Simulation summary

SrMg2N2 in P-3m1, trigonal, biaxially strained by +2% in the (0001) plane, cell otherwise fixed by PBEsol → total energy per atom referenced to zero strain 8.144 meV/atom, mean in-plane stress σ_∥ (positive = tensile) 4.468 GPa
BeCdO2 in I-42d, tetragonal by PET-MAD-S 1.6 (machine-learned potential) → average κ_L at 300 K 8.280 W/(m·K), κ_L (⊥ c, 300 K) 9.065 W/(m·K), c-axis lattice thermal conductivity at 300 K 6.712 W/(m·K), direction-averaged lattice contribution to the thermal conductivity at 300 K with every element isotopically pure 8.454 W/(m·K)
HfPt3B in Pm-3m by r²SCAN → formation energy per atom -0.45 eV/atom
CaMgAu2Si in I-4m2 by PBEsol → formation energy per atom -0.54 eV/atom
Pt5Pb3 in Cmmm, orthorhombic, lattice parameters set to Rh5Pb3 values by r²SCAN → min. optical phonon freq. at Γ (imag. as negative) -40.95 1/cm
SrPt2ZnAl in I-4m2, tetragonal by HSE06 → V/N 19.9 Å³/atom
rhombohedral Bi2Te3 by r²SCAN+rVV10 (remark: doubtful: it includes the strain energy of another functional's geometry) → formation energy per atom -0.27 eV/atom; vs experiment: formation enthalpy = -78.24 kJ/mol, or -0.1622 eV/atom (298 K)
In2Ga2AsSb3 in Cm, at 3 GPa by BLYP → V/N 31.7 Å³/atom